The reaction Sn(SCH3)4* → Sn vacancy + Sn(SCH3)4(g) at a top Sn atom (originally bonded to 6 F) on SnF4(001) (1.65 nm² cell) was studied in HSE06-D3(BJ)//r²SCAN+rVV10 (remark: not checked against measurements; a state may be metastable), where its desorption energy of the volatile etch product equals 3.60 eV.
an unsaturated Ga bond with As_2O back-bonds near the interface of Al2O3 on cation-terminated In0.5Ga0.5As(001) (0.5 Å into the In0.5Ga0.5As from interface 2, the lower cation-terminated (001) face of In0.5Ga0.5As against Al2O3, total charge 0, reaction: Ga-H + HCl → Ga-Cl + H2) was studied in HISS (remark: one path at one site in one model; an end point may not be fully relaxed; not checked against measurements), where its ΔE_rxn (separated reactants → separated products) equals -0.90 eV.
An O atom (bonded to 2 In and 2 Zn; 3.36 Å from the defect) (the lower in shift of 2 such) at an O vacancy (charge +2; the missing O was bonded to 2 In and 2 Zn; nearest metals Zn at 2.3 Å, Zn at 2.3 Å, In at 2.7 Å, In at 3.0 Å and Zn at 3.0 Å) in In-Zn-O in the amorphous phase (In:Zn at. ratio 1:2) was studied in r²SCAN (remark: not checked against measurements; a learned potential made the glass; without the cell's charged background, about 0.2 eV higher per unit of positive charge; with the core hole its sign may differ), where its O 1s binding energy shift in the initial-state approximation, relative to the O mean in the pristine film equals -0.12 eV and its defect-induced initial-state shift in the O 1s binding energy of the same atom equals 0.02 eV.
Within r²SCAN, F incorporated on the N sublattice in wurtzite GaN (charge 0, C1 symmetry, atom: the defect's F, with 3 Ga as neighbours) is found to have an Einstein frequency along the stiffest axis (all other atoms fixed) of 428 1/cm, a second-highest vibrational wavenumber from the single-atom partial Hessian (all other atoms frozen) of 324 1/cm and a lowest vibrational wavenumber from the single-atom partial Hessian (all other atoms frozen) of 191 1/cm.